First-principles data

Formula  Space group  Case  observed  Theory  Remark  Calculated band gap [eV]
Pu-Rh-In compound Pu2Rh2In  P4/mbm, No. 127  -  -  HSE06  -  0.0
SSc3Se2  Immm, No. 71  (001) slab, 5.7 Å film  -  HISS  -  0.0
niobium vanadium silicide NbVSi  Pnma, No. 62  (001) slab, 7.9 Å film  -  HSEsol  -  0.0
ordered BaRuAs0.25P0.75  I4mm, No. 107  -  -  HSE06  -  0.0
ordered Mg0.5Zn0.5Se0.75Te0.25  Cm, No. 8  (010) slab, 8.3 Å film  -  MS1  -  2.8
CsFH2Na2  Immm, No. 71  (010) slab, 6.9 Å film  -  PBEsol  -  3.3
triuranium silicide (U3Si)  I4/mcm, No. 140  (101) slab, 9.7 Å film  bulk U3Si (I4/mcm): band gap = 0 eV (metallic, no gap)  HSE06  -  0.0
GeTe3  P4/mmm, No. 123  -  -  PBEsol  -  0.0
Y2PdPtGa4Al8  I4/mmm  -  -  MGGAC  -  0.0
Cs2HfCl4Br2  C2/m  (110) surface, 12.7 Å film  -  HSE06  -  5.1
indium gallium tungsten oxide InGaWO6  P-421m, No. 113  -  -  HSE06  -  3.0
TaAu5  Amm2  (010) surface, 5.6 Å film  -  HSE06  -  0.0
Mg2Zn2Al  P4/mbm  (100) surface, 9.9 Å film  -  HSE06  -  0.0
Ag-Al compound Ag4Al  I4/m, No. 87  (110) slab, 13.5 Å film  -  HSE06  -  0.0
Ir-Ni compound IrNi3  P4/mmm, No. 123  (110) slab, 7.3 Å film  -  HISS  -  0.0
thallium rhenium bromide Tl2ReBr6  C2/m, No. 12  -  -  HSE06  not the ground state  2.1